First-principles data

- Zr7C3N4 (space group Cm), B substituting for C (site 2 of 3), 1 in 9: DFT (PBEsol) substitutional energy 1.05 eV
- triclinic SrAg₂GeS₃Se (space group P1, #1), arsenic substitutional on sulfur (site 3 of 3), 1 in 12: r2SCAN meta-GGA substitutional energy 1.65 eV
- tetragonal barium palladium copper phosphide BaPdCu₅P₂ (space group P4/mmm, #123), selenium substitutional on phosphorus, 1 in 8: DFT (PBEsol) substitutional energy -0.20 eV
- trigonal Rh-Cu-Al compound RhCu₃Al₆ (space group P3m1, #156), tin substitutional on aluminum (site 1 of 6), 1 in 18: DFT (PBEsol) substitutional energy 0.80 eV
- tetragonal Au-Ag-Zn compound Au₅AgZn₄ (space group P4/mmm, #123), tin substitutional on zinc (8-fold site), 1 in 16: vdW-DF2 (remark: doubtful: it includes the strain energy of another functional's geometry) substitutional energy 0.90 eV
- Bi2SSeI2, Br substituting for I (site 2 of 2) in a sheet, 1 in 12: HSE06 hybrid DFT substitutional energy -0.32 eV
- orthorhombic AgHgSBr (space group Pmma, #51), arsenic substitutional on sulfur, 1 in 8: r2SCAN meta-GGA substitutional energy 1.32 eV
- La5Zn3 (space group P4/mmm), Al substituting for Zn (site 1 of 2), 1 in 12: PET-MAD-S 1.6 (machine-learned potential) substitutional energy -0.26 eV
- monoclinic nickel tungsten oxide NiWO₄ (space group P2/c, #13), phosphorus substitutional on oxygen (next to 1 Ni and 2 W), 1 in 16: HSE06 hybrid DFT (remark: not the ground state) substitutional energy 5.50 eV
- orthorhombic Sr-Ag-Zn-Al compound Sr₂Ag₃ZnAl₄ (space group C222, #21), lithium substitutional on silver (4-fold site), 1 in 9: r2SCAN meta-GGA substitutional energy 0.35 eV
- tetragonal lanthanum copper oxide La₄Cu₂O (space group I4/mmm, #139), fluorine substitutional on oxygen, 1 in 5: r2SCAN meta-GGA substitutional energy 0.48 eV
- tetragonal Ba-Au-In-Bi compound BaAu₂InBi (space group I4̄m2, #119), gallium substitutional on indium, 1 in 5: HSE06 hybrid DFT substitutional energy 0.21 eV
- tetragonal strontium nickel germanide SrNiGe₃ (space group I4mm, #107), cobalt substitutional on nickel, 1 in 5: rVV10 (remark: doubtful: it includes the strain energy of another functional's geometry) substitutional energy 0.28 eV
- monoclinic Mo-Al compound Mo₃Al₈ (space group C2/m, #12), tin substitutional on aluminum (site 2 of 4), 1 in 24: AM05 (remark: doubtful: it includes the strain energy of another functional's geometry) substitutional energy 1.17 eV
- hexagonal scandium phosphide Sc₇P₃ (space group P6₃mc, #186), niobium substitutional on scandium (site 1 of 3), 1 in 28: r2SCAN meta-GGA substitutional energy 0.18 eV
- tetragonal lanthanum palladium selenide LaPd₄Se₂ (space group P4₂/mnm, #136), barium substitutional on lanthanum, 1 in 4: SCAN+rVV10 (remark: doubtful: it includes the strain energy of another functional's geometry) substitutional energy 0.81 eV
- monoclinic Hf₂Se₃Te (space group Pm, #6), antimony substitutional on selenium (site 2 of 3), 1 in 12: mBEEF (remark: doubtful: it includes the strain energy of another functional's geometry) substitutional energy 2.68 eV
- rock-salt CdSe, iodine substitutional on selenium, 1 in 16: r2SCAN+D3(BJ)-ATM+SOC (remark: doubtful: it includes the strain energy of another functional's geometry) substitutional energy 0.12 eV
- cubic Zr-Ir-Zn compound ZrIr₂Zn (space group Fm3̄m, #225), gold substitutional on iridium, 1 in 16: r2SCAN+SOC substitutional energy 1.12 eV
- triclinic Pb₈Sn₂Se₅Te₅ (space group P1, #1), chlorine substitutional on tellurium (site 2 of 5), 1 in 10: HSE06 hybrid DFT (remark: doubtful: it includes the strain energy of another functional's geometry) substitutional energy -0.24 eV
- Zr2PdNiCu2In2 (space group P-4m2), Ag substituting for Ni, 1 in 4: optPBE-vdW (remark: doubtful: it includes the strain energy of another functional's geometry) substitutional energy 0.66 eV
- orthorhombic Ca-Mg-Ir compound CaMg₂Ir (space group Cmcm, #63), indium substitutional on magnesium, 1 in 16: r2SCAN+SOC (remark: doubtful: it includes the strain energy of another functional's geometry) substitutional energy -0.44 eV
- In3Al5P6As2 (space group Pm), Pb substituting for In (site 2 of 3), 1 in 6: DFT-LDA (remark: doubtful: it includes the strain energy of another functional's geometry) substitutional energy 1.57 eV
- VNi (space group Pnma), Au substituting for Ni (11-fold site), 1 in 16: MACE-MPA-0 (machine-learned potential) substitutional energy 0.90 eV